DFT results

## SiO$_{2}$(101) (α-cristobalite, single SiOH: 4.9 nm⁻²), C atom (in C4H12N2Sb; bonded to 3 H and N; one of 4 alike) of the adsorbed product of the step O-H* + Sb(NMe2)3 → O-Sb(NMe2)2* + HNMe2, 0.61 nm⁻² coverage
HSE06 ΔSCF on r2SCAN+rVV10 geometries results
remark: not checked against measurements; the product may have lower forms; less sure, as electrons probably drifted into a level that the hole pulls down
core-level C 1s binding-energy shift (relative to C bonded to 3 H and N in gaseous Sb(NMe2)3): 0.14 eV